Simulation summary

crystal, symmetry, system, theory, remark, result
HfZrCN, R3m, +1% biaxial strain in the (0001) plane, PBE, -, mean density of states in a window of roughly ±0.2 eV centred on EF 0.246 states/eV per atom; average vF 8.284 10⁵ m/s; E_strained − E_unstrained 3.981 meV per atom; average in-plane stress (tensile positive) 5.082 GPa
MoSnS4, -, sheet, PBEsol, -, mean density of states in a window of roughly ±0.2 eV centred on EF 0.403 states/eV per atom
ZrMoSi2, R-3m, -, PBE, -, mean density of states in a window of roughly ±0.2 eV centred on EF 0.656 states/eV per atom; average vF 3.237 10⁵ m/s; VRH shear modulus G 43.14 GPa; Young's modulus (Voigt–Reuss–Hill average) 117.4 GPa; elastic constant C11 206.4 GPa; elastic constant C12 94.55 GPa
Ag3In, P-6m2, -, LDA, doubtful, mean density of states in a window of roughly ±0.2 eV centred on EF 0.284 states/eV per atom; average vF 9.466 10⁵ m/s
TiTa, Cmmm, -, PBEsol+SOC, -, mean density of states in a window of roughly ±0.2 eV centred on EF 1.771 states/eV per atom; average vF 3.349 10⁵ m/s
TiNbSi2, Cmmm, -, PBEsol, -, mean density of states in a window of roughly ±0.2 eV centred on EF 0.535 states/eV per atom
ordered SnSSe0.5Te0.5, P3m1, "(0001) plane strained biaxially by +1.5%, remaining dimensions unchanged", LDA, -, mean density of states in a window of roughly ±0.2 eV centred on EF 0.232 states/eV per atom; E_strained − E_unstrained 4.366 meV per atom; average in-plane stress (tensile positive) 1.917 GPa
PbTaGe2, Pmm2, -, r2SCAN, doubtful, mean density of states in a window of roughly ±0.2 eV centred on EF 0.363 states/eV per atom
TiTaCu6, Pmm2, "[100], [001] shear strain component = +1.2%", r2SCAN, -, mean density of states in a window of roughly ±0.2 eV centred on EF 0.450 states/eV per atom; E_strained − E_unstrained 0.272 meV per atom; shear stress 0.540 GPa
rock salt hafnium(III) nitride, -, -, LDA, -, mean density of states in a window of roughly ±0.2 eV centred on EF 0.310 states/eV per atom; average vF 10.79 10⁵ m/s
PbHfNSb, P3m1, -, PBEsol, -, mean density of states in a window of roughly ±0.2 eV centred on EF 0.424 states/eV per atom; average vF 8.202 10⁵ m/s
YHg, Pm-3m, -, RPBE, -, mean density of states in a window of roughly ±0.2 eV centred on EF 1.036 states/eV per atom; average vF 3.632 10⁵ m/s